## Po4S5O3 [P-43m]
rSCAN results
remark: doubtful: it includes the strain energy of another functional's geometry
energy of mixing ΔE_mix (reference states: PoO₂ and PoS₂, both in space group Fm3̄m): 314.3 meV/atom